DFT results

Formula; Symmetry; System; Functional; E_surf [J/m^2]
ScZrZn2; Fm-3m; (110) surface, 7.0 Å film; PET-MAD-S 1.6 (machine-learned potential); 1.61